{"formula": "CoFe2Se4", "sg": "I-4", "xc": "HSE06", "calculated least direct gap [eV]": 1.83}
{"formula": "monoclinic NiAsP", "sg": "Cc", "xc": "PBE", "calculated least direct gap [eV]": 0.54}
{"formula": "tetragonal CsTl4Br5", "sg": "P4/mmm", "xc": "HSE06", "calculated least direct gap [eV]": 2.97}
{"formula": "Ag3CuF6", "sg": "I4/m", "xc": "r2SCAN", "calculated least direct gap [eV]": 0.58}
{"formula": "rhombohedral TlSnF3", "sg": "R3m", "xc": "HSE06", "calculated least direct gap [eV]": 3.43}
{"formula": "orthorhombic LiAgF4", "sg": "Pmna", "xc": "r2SCAN", "calculated least direct gap [eV]": 1.19}
{"formula": "Li2CdSiSe2S2", "sg": "Pmn21", "xc": "HSE06", "calculated least direct gap [eV]": 3.51}
{"formula": "Ba2CuIrO6", "sg": "I4/m", "xc": "r2SCAN", "calculated least direct gap [eV]": 0.63}